At the harmonic transition-state theory on rev-vdW-DF2 level, the reaction TaNF2* + H* → TaNF* + HF* on N-terminated ε-TaN(10-11) (remark: this method missed its lab check on barriers; the saddle is only one stage's, and another may be higher; freeing the products takes more than this barrier; DFT didn't follow the whole path; a reactant or product has no intact minimum) shows a log10 k$_{fwd}$ (s⁻¹ per site, unit coverages) at 200 °C of -19.0, a log10 k$_{fwd}$ (s⁻¹ per site, unit coverages) at 300 °C of -13.1 and a log10 k$_{fwd}$ (s⁻¹ per site, unit coverages) at 400 °C of -8.9.

According to harmonic transition-state theory on optB88-vdW//rev-vdW-DF2, the H-transfer step from adsorbed BH$_{2}$N(CH$_{3}$)$_{2}$ to the Mo(111) surface, BH$_{2}$N(CH$_{3}$)$_{2}$* → BHN(CH$_{3}$)$_{2}$* + H* (remark: the same calculation in rev-vdW-DF2 missed its lab check on barriers) has a log10 k$_{fwd}$ (s⁻¹) at 200 °C of 12.3, a log10 k$_{fwd}$ (s⁻¹) at 300 °C of 12.5, a log10 k$_{fwd}$ (s⁻¹) at 400 °C of 12.7, a lg(k$_{rev}$/s⁻¹) at 300 °C, site-normalised, unit coverages of 9.4 and a log10 of the reactive sticking coefficient at 300 °C of 0.0.

At the harmonic transition-state theory on r2SCAN+rVV10//rev-vdW-DF2 level, cleavage of CH$_{2}$CHCHNC* into CH$_{2}$CHCH* and CN* on δ-Ni$_{2}$Si(100) terminated by Ni (axis convention b < a < c) (remark: the same calculation in rev-vdW-DF2 missed its lab check on barriers) shows a log10 k$_{fwd}$ (s⁻¹) at 200 °C of 3.1, a log10 k$_{fwd}$ (s⁻¹) at 300 °C of 4.8, a log10 k$_{fwd}$ (s⁻¹) at 400 °C of 6.0 and a lg(k$_{rev}$/s⁻¹) at 300 °C, site-normalised, unit coverages of 2.3.

At the harmonic transition-state theory on optB88-vdW//rev-vdW-DF2 level, Al(CH$_{3}$)Cl* → AlCl* + CH$_{3}$* on Al/Ir-terminated IrAl(110) (remark: the same calculation in rev-vdW-DF2 missed its lab check on barriers; no saddle was found on the path) shows a log10 k$_{fwd}$ (s⁻¹) at 200 °C of 7.3, a log10 k$_{fwd}$ (s⁻¹) at 300 °C of 8.2, a log10 k$_{fwd}$ (s⁻¹) at 400 °C of 8.9 and a lg(k$_{rev}$/s⁻¹) at 300 °C, site-normalised, unit coverages of 7.8.

According to harmonic transition-state theory on RPBE//rev-vdW-DF2, Ta(CO)$_{3}$(a) → Ta(CO)$_{2}$(a) + CO(a) at the Al-terminated Al$_{3}$Ta(110) surface has a log10 k$_{fwd}$ (s⁻¹) at 200 °C of -3.8, a log10 k$_{fwd}$ (s⁻¹) at 300 °C of -0.9, a log10 k$_{fwd}$ (s⁻¹) at 400 °C of 1.1 and a lg(k$_{rev}$/s⁻¹) at 300 °C, site-normalised, unit coverages of 7.6.

At the harmonic transition-state theory on r2SCAN+rVV10//rev-vdW-DF2 level, the reaction CHNH* → CH* + NH* on Si-terminated C49-TiSi2(021) (axes a < c < b) (remark: the same calculation in rev-vdW-DF2 missed its lab check on barriers) shows a log10 k$_{fwd}$ (s⁻¹) at 200 °C of 6.3, a log10 k$_{fwd}$ (s⁻¹) at 300 °C of 7.5, a log10 k$_{fwd}$ (s⁻¹) at 400 °C of 8.3 and a lg(k$_{rev}$/s⁻¹) at 300 °C, site-normalised, unit coverages of -5.1.

According to harmonic transition-state theory on optB88-vdW//rev-vdW-DF2, the decomposition of surface-bound CH3C(O)CHCCHCH to surface-bound CH3C(O)CHCCHC and hydrogen adatom on Ir(111) (remark: the same calculation in rev-vdW-DF2 missed its lab check on barriers) has a log10 k$_{fwd}$ (s⁻¹) at 200 °C of 7.8, a log10 k$_{fwd}$ (s⁻¹) at 300 °C of 8.7, a log10 k$_{fwd}$ (s⁻¹) at 400 °C of 9.4 and a lg(k$_{rev}$/s⁻¹) at 300 °C, site-normalised, unit coverages of 8.6.

According to harmonic transition-state theory on rev-vdW-DF2, the reaction SiH4* → SiH3* + H* on Si-terminated CoSi2(111) precovered with 3.6 CO per nm² (simulation cell of 1.12 nm² in the surface plane) (remark: this method missed its lab check on clean surfaces' barriers) has a log10 k$_{fwd}$ (s⁻¹) at 200 °C of 5.1, a log10 k$_{fwd}$ (s⁻¹) at 300 °C of 6.3, a log10 k$_{fwd}$ (s⁻¹) at 400 °C of 7.1, a lg(k$_{rev}$/s⁻¹) at 300 °C, site-normalised, unit coverages of 3.9 and a log10 of the probability of reaction per impinging gas molecule at 300 °C, provided the layer does not block it of -5.5.